Compound, Case, Method, Remark, ΔBE(In 3d) relative to the In mean in the defect-free film [eV]
low-density amorphous InGaZnO₄ (4.75 g/cm³), "In atom (neighbours O at 2.11, 2.14, 2.32, 2.43 and 2.56 Å; H at 1.79 Å; nearest metal Ga at 3.01 Å; 1.79 Å from the defect) at interstitial H (charge -1; as H on metal; nearest metals In at 1.8 Å, Ga at 2.8 Å, In at 3.1 Å, In at 3.1 Å and Zn at 3.2 Å)", HSE06 ΔSCF on r2SCAN geometries, "not checked against measurements; a learned potential made the glass; usually not the lowest form at this charge; without the cell's charged background, about 0.2 eV higher per unit of positive charge", -0.13